formula & space group & case & method & remark & result \\
\hline
orthorhombic barium digermanide & - & - & r²SCAN & - & optical permittivity ε$_{opt}$ 11.5; phonon contribution to the static permittivity 7.19; refractive index n 3.40; double refraction 0.106; R (below E$_{g}$) 0.297; α$_{e}$ 17.1 Å³ per formula unit \\
Sc$_{2}$CaS$_{4}$ & Pnma, No. 62 & at T = 600 K & r²SCAN & - & force from third-order IFCs as % of that from second-order IFCs at classical thermal displacements 24; four-phonon percentage of the total scattering rate of heat-carrying phonons 21; 100 × κ$_{C}$/(κ$_{P}$ + κ$_{C}$) 29 \\
AlBa$_{2}$Te$_{4}$ & P2$_{1}$/m, No. 11 & hole-type charge carriers & HSE06 + spin-orbit coupling & - & S at carrier concentration 1e+18 cm⁻³ and T = 600 K 1 μV K⁻¹; S at carrier concentration 1e+19 cm⁻³ and T = 600 K 1 μV K⁻¹; S at carrier concentration 1e+20 cm⁻³ and T = 600 K 0 μV K⁻¹; S at carrier concentration 1e+21 cm⁻³ and T = 600 K 3 μV K⁻¹ \\
ErRbS$_{2}$ & R$\bar{3}$m, No. 166 & - & r²SCAN+rVV10 and r²SCAN & - & strongest infrared line wavenumber 181 cm^-1; infrared intensity I$_{IR}$ of the strongest IR-active phonon 1062 km/mol; total intensity of the IR-active modes 1335 km/mol; highest longitudinal-optic (LO) polar mode frequency 300 cm^-1 \\
hexagonal praseodymium hydroxide & - & electron carriers & r²SCAN + spin-orbit coupling & - & S at carrier concentration 1e+18 cm⁻³ and T = 900 K -571 μV K⁻¹; S at carrier concentration 1e+19 cm⁻³ and T = 900 K -374 μV K⁻¹; S at carrier concentration 1e+20 cm⁻³ and T = 900 K -187 μV K⁻¹; S at carrier concentration 1e+21 cm⁻³ and T = 900 K -54 μV K⁻¹ \\
NiSbSe & P213 & - & r²SCAN & without LO-TO splitting & highest Γ-point phonon frequency 218 cm^-1 \\
MgZnTe2 & Pmn21 & holes & r²SCAN + spin-orbit coupling & - & peak relaxation-time-normalized power factor at 300 K 6.0 ×10¹⁰ W/(m K² s); peak relaxation-time-normalized power factor at 600 K 17 ×10¹⁰ W/(m K² s); peak relaxation-time-normalized power factor at 900 K 29 ×10¹⁰ W/(m K² s) \\
beta-MgCl2 & P-3m1 & holes & HSE06 + spin-orbit coupling & - & S at carrier concentration 1e+18 cm⁻³ and T = 600 K 688 μV K⁻¹; S at carrier concentration 1e+19 cm⁻³ and T = 600 K 490 μV K⁻¹; S at carrier concentration 1e+20 cm⁻³ and T = 600 K 295 μV K⁻¹; S at carrier concentration 1e+21 cm⁻³ and T = 600 K 122 μV K⁻¹ \\
TaCoBa$_{4}$O$_{8}$ & Cmmm, No. 65 & - & r²SCAN+U & - & magnetic moment 0.0 Bohr magnetons per atom \\
beta-PrZnPO & R-3m & - & r²SCAN & - & E$_{f}$ -2.0 eV per atom \\
CsCl-type CaHg & Pm-3m & - & PBEsol + spin-orbit coupling & - & superconducting gap Δ 0.021 meV; London magnetic penetration depth 42 nm; coherence length 5000 nm; phonon-enhanced Sommerfeld coefficient 4.0 mJ/(K² mol of formula units); Fermi-level density of states g(E$_{F}$) summed over spin 0.61 per eV per atom; Drude plasma energy 5.6 eV \\
HfS$_{3}$ (hafnium trisulfide) & Cmcm, No. 63 & hole-type charge carriers & HSE06 + spin-orbit coupling & - & largest ratio of power factor to scattering time at 300 K with a thermopower of at least 100 μV/K in magnitude 4.9 ×10¹⁰ W/(m K² s) \\
Sn$_{2}$ZnBeAs$_{4}$ & I$\bar{4}$, No. 82 & at T = 300 K & r²SCAN & - & frequency at 50% cumulative lattice thermal conductivity for 100 nm grains 62 cm^-1; frequency at 90% cumulative lattice thermal conductivity for 100 nm grains 130 cm^-1 \\
Na$_{2}$PbO$_{2}$ (sodium plumbite) & Pbcn, No. 60 & at T = 300 K & r²SCAN & - & phonon thermal conductivity along the a axis 0.84 W/m-K; lattice thermal conductivity κ$_{l}$ in the b direction 0.94 W/m-K; c-axis lattice thermal conductivity 1.4 W/m-K \\
AlSr$_{2}$O$_{3}$F & P4/nmm, No. 129 & electron carriers & HSE06 + spin-orbit coupling & - & S at carrier concentration 1e+18 cm⁻³ and T = 600 K -502 μV K⁻¹; S at carrier concentration 1e+19 cm⁻³ and T = 600 K -306 μV K⁻¹; S at carrier concentration 1e+20 cm⁻³ and T = 600 K -132 μV K⁻¹; S at carrier concentration 1e+21 cm⁻³ and T = 600 K -46 μV K⁻¹ \\
YPb$_{2}$SbO$_{6}$ & C2/c, No. 15 & - & r²SCAN & - & optical permittivity ε$_{opt}$ 5.12; phonon contribution to the static permittivity 37.7; refractive index n 2.26; double refraction 0.019; R (below E$_{g}$) 0.150; α$_{e}$ 20.0 Å³ per formula unit \\
Cu2MgGeSe4 & I-42m & holes & r²SCAN + spin-orbit coupling & The undoped crystal's own electrons and holes change the coefficient by 10 μV/K or more up to 10¹⁸ per cm³ at 600 K and up to 10¹⁹ at 900 K, and the second set's often at heavier doping and lower temperature too. Those values, of which some even have their sign reversed, hang on the gap, and on giving electrons and holes the same relaxation time. r2SCAN usually makes a gap too narrow. HSE06 gives these bands a gap of 1.15 eV & largest ratio of power factor to scattering time at 300 K with a thermopower of at least 100 μV/K in magnitude 13 ×10¹⁰ W/(m K² s) \\
gamma-orthorhombic boron & - & electron carriers & r²SCAN + spin-orbit coupling & - & peak relaxation-time-normalized power factor at 300 K 19 ×10¹⁰ W/(m K² s); peak relaxation-time-normalized power factor at 600 K 47 ×10¹⁰ W/(m K² s); peak relaxation-time-normalized power factor at 900 K 72 ×10¹⁰ W/(m K² s) \\
SrBiO3 & C2/m & electrons & HSE06 + spin-orbit coupling & - & S at carrier concentration 1e+18 cm⁻³ and T = 300 K -358 μV K⁻¹; S at carrier concentration 1e+19 cm⁻³ and T = 300 K -173 μV K⁻¹; S at carrier concentration 1e+20 cm⁻³ and T = 300 K -68 μV K⁻¹ \\
DySCl & P2$_{1}$/c, No. 14 & - & r²SCAN & - & conduction-band Fröhlich electron–phonon coupling constant 2.78; electron polaron binding energy 99 meV; electron effective mass including polaronic renormalisation 2.3 m0; hole Fröhlich coupling constant 3.13; h⁺ polaron binding energy 111 meV; hole-polaron mass m$_{pol}$ 3.7 m0 \\
V3S4 & P63/m & - & r²SCAN & In frozen waves, with the same functional and other k-points, the mode nearest to the one at 99 cm⁻¹ lies at 85, so that frequency is doubtful & pressure derivative of the highest mode frequency 5.6 cm-1/GPa; mode Grüneisen parameter of the highest-frequency phonon 0.86; minimum of −∂ln ω$_{i}$/∂ln V over modes with ω$_{i}$ ≥ 50 cm-1 0.58; K 57 GPa \\
beta-erbium disilicate & - & at T = 600 K & r²SCAN & - & ω at 50% κ$_{ph}$ accumulation 63 cm^-1; ω at 90% κ$_{ph}$ accumulation 335 cm^-1 \\
NiBaTeO$_{6}$ & P312, No. 149 & - & r²SCAN+U & - & largest longitudinal piezoelectric stress constant 0.38 C/m²; piezoelectric coefficient d$_{33}$ maximized over crystal orientation 4.1 pC/N; maximum shear piezoelectric coefficient d 9.7 pC/N; absolute value of the hydrostatic piezoelectric charge coefficient 0.0 pC/N; maximum longitudinal piezoelectric voltage coefficient 38.3 mV m/N; maximum thickness-mode electromechanical coupling coefficient k_t² 0.7 % \\
TaO(PO$_{4}$) (tantalum oxyphosphate) & P4/n, No. 85 & at T = 300 K & r²SCAN & - & ω at 50% κ$_{ph}$ accumulation 86 cm^-1; ω at 90% κ$_{ph}$ accumulation 255 cm^-1 \\